First-principles data

Task: estimate the DFT (r2SCAN) result for a neutral Mg vacancy (next to 1 Bi, 1 In and 10 Mg) in Mg14InBi (P-6m2) (48-atom cell) (remark: doubtful).
Answer: density of electronic states g(E) within roughly 0.4 eV on either side of the Fermi level 0.372 states/eV per atom

Task: estimate the DFT (r2SCAN) result for a substitutional K impurity at the Ba site (KBa) in tetragonal Ba₂SrMgO (P4/mmm, no. 123) (1 in 12).
Answer: density of electronic states g(E) within roughly 0.4 eV on either side of the Fermi level 0.721 states/eV per atom

Task: estimate the DFT (r2SCAN) result for Ga substituting for Al in FeAlGe (P42/mmc) (25% Ga).
Answer: density of electronic states g(E) within roughly 0.4 eV on either side of the Fermi level 0.598 states/eV per atom

Task: estimate the DFT-PBEsol result for monoclinic SrGaP₂O₈ (C2/m, no. 12).
Answer: density of electronic states g(E) within roughly 0.4 eV on either side of the Fermi level 0.630 states/eV per atom

Task: estimate the rVV10 result for a neutral Te vacancy defect (VTe) (site 3 of 4) in trigonal InBi₄Te₇ (P3̄m1, no. 164) (36-atom cell).
Answer: density of electronic states g(E) within roughly 0.4 eV on either side of the Fermi level 0.338 states/eV per atom

Q: What does hybrid DFT (HSE06) give for monoclinic TiAgAl₅ (Cm, no. 8)?
A: The density of electronic states g(E) within roughly 0.4 eV on either side of the Fermi level is 0.345 states/eV per atom.

Q: What does hybrid DFT (HSE06) give for TaFeB4 (P6/mmm)?
A: The density of electronic states g(E) within roughly 0.4 eV on either side of the Fermi level is 0.219 states/eV per atom.

Task: estimate the DFT-PBEsol result for a neutral Ga-on-Al antisite in Y8GaAl2 (P-1) (33-atom cell) (remark: doubtful: it relaxed to a cell whose proportions differ from the given one's by over 8%).
Answer: density of electronic states g(E) within roughly 0.4 eV on either side of the Fermi level 1.054 states/eV per atom

Task: estimate the optB88-vdW result for a substitutional P impurity at the C site (PC) (site 2 of 4) in rhombohedral Ta₃Nb₄C₇ (R3̄m, no. 166) (14.3% P).
Answer: density of electronic states g(E) within roughly 0.4 eV on either side of the Fermi level 0.368 states/eV per atom

Task: estimate the hybrid DFT (HSE06) result for Lu₂Ir₂O₇ pyrochlore.
Answer: density of electronic states g(E) within roughly 0.4 eV on either side of the Fermi level 0.356 states/eV per atom

Q: What does r²SCAN+SOC give for a neutral Sn vacancy defect (VSn) (site 1 of 2) in tetragonal Mg₄GaSn₃ (P4/mmm, no. 123) (32-atom cell) (remark: doubtful)?
A: The density of electronic states g(E) within roughly 0.4 eV on either side of the Fermi level is 0.400 states/eV per atom.

Task: estimate the MS-B86bl result for a neutral native N interstitial (Nᵢ) in hexagonal CaHf₃N₄ (P6₃/mmc, no. 194) (48-atom cell).
Answer: density of electronic states g(E) within roughly 0.4 eV on either side of the Fermi level 0.207 states/eV per atom

Q: What does hybrid DFT (HSE06) give for Ca substituting for Ba in Ba4SrB3N6 (Im-3m) (1 in 8)?
A: The density of electronic states g(E) within roughly 0.4 eV on either side of the Fermi level is 0.361 states/eV per atom.

Task: estimate the HSEsol result for a neutral Se vacancy (site 8 of 8) in Pt5Se8Te2 (P3m1) (45-atom cell).
Answer: density of electronic states g(E) within roughly 0.4 eV on either side of the Fermi level 0.213 states/eV per atom

Task: estimate the hybrid DFT (HSE06) result for a substitutional Hf impurity at the Nb site (HfNb) in hexagonal Nb₂CSi (P6₃/mmc, no. 194) (1 in 16).
Answer: density of electronic states g(E) within roughly 0.4 eV on either side of the Fermi level 0.292 states/eV per atom

Q: What does hybrid DFT (HSE06) give for a neutral Sn vacancy defect (VSn) (14-fold site) in martensitic NbCo₂Sn (32-atom cell)?
A: The density of electronic states g(E) within roughly 0.4 eV on either side of the Fermi level is 0.218 states/eV per atom, the spin polarisation near the Fermi level is 52.04 %, the net magnetic moment of the simulation cell (spin only) is 19.9 Bohr magnetons and the largest single-site spin moment (m_max) is 1.595 Bohr magnetons.

Q: What does r²SCAN+rVV10 give for Ge substituting for Co in fluorite-type CoSi2 (Fm-3m) (1 in 8)?
A: The density of electronic states g(E) within roughly 0.4 eV on either side of the Fermi level is 0.202 states/eV per atom.

Q: What does r²SCAN+SOC give for a neutral Al-on-As antisite (AlAs) (next to 1 Al and 3 Ga) in triclinic Ga₂Al₂N₃As (P1, no. 1) (32-atom cell)?
A: The density of electronic states g(E) within roughly 0.4 eV on either side of the Fermi level is 0.104 states/eV per atom.

Q: What does optB88-vdW give for Re substituting for Pd in MoSi2-type Ti2Pd (I4/mmm) (1 in 9)?
A: The density of electronic states g(E) within roughly 0.4 eV on either side of the Fermi level is 0.803 states/eV per atom.

Q: What does vdW-DF give for a substitutional Sb impurity at the Ru site (SbRu) in Heusler NbRu₂Al (12.5% Sb)?
A: The density of electronic states g(E) within roughly 0.4 eV on either side of the Fermi level is 0.687 states/eV per atom.

Task: estimate the optB88-vdW result for a neutral Al-on-Pt antisite (AlPt) in hexagonal Ca₂PtAl₃ (P6₃/mmc, no. 194) (36-atom cell).
Answer: density of electronic states g(E) within roughly 0.4 eV on either side of the Fermi level 0.359 states/eV per atom

Task: estimate the r²SCAN+rVV10 result for hexagonal TaNbC₂ (P6̄m2, no. 187) (remark: doubtful).
Answer: density of electronic states g(E) within roughly 0.4 eV on either side of the Fermi level 0.365 states/eV per atom

Task: estimate the DFT (r2SCAN) result for Lu substituting for Ti in TiCoSi (P31m) (1 in 9).
Answer: density of electronic states g(E) within roughly 0.4 eV on either side of the Fermi level 0.622 states/eV per atom

Q: What does vdW-DF-C09 give for a substitutional Sn impurity at the In site (SnIn) in rhombohedral BaCa₂Mg₂In₂ (R3̄m, no. 166) (1 in 8)?
A: The density of electronic states g(E) within roughly 0.4 eV on either side of the Fermi level is 0.536 states/eV per atom.